Simulation summary

With PBEsol+D3(BJ), we obtain for the (001) surface of MgB2C2 (space group Pnnm) (6.9 Å film) an electron affinity of 3.8 eV.
Calculations on the Pb5CdSe6 (010) surface (space group C2/m, #12) (19.1 Å film) with GGA-PBEsol yield an electron affinity of 4.1 eV.
Calculations on the La2LuScO6 (11-20) surface (space group P3m1, #156) (5.6 Å film) with r²SCAN+rVV10 yield an electron affinity of 1.2 eV.
Calculations on the In2Ga3AsSb4 (11-20) surface (space group R3m, #160) (4.4 Å film) with GGA-PBEsol yield an electron affinity of 3.8 eV.
With r²SCAN, we obtain for the (010) surface of RuBiSb (space group P21/c) (6.8 Å film) an electron affinity of 4.5 eV.
With HSE, we obtain for the (110) surface of Ca2Ti3O8 (space group C2/m) (10.4 Å film) an electron affinity of 2.4 eV.
With MGGAC, we obtain for the Ga3NAsSb (010) surface (space group Cm, #8) (7.6 Å film) an electron affinity of 3.6 eV.
Calculations on a (010) film of Cs2Se (about 10 Å thick, with Tl for the outermost Cs) with HSE yield an electron affinity of 2.0 eV.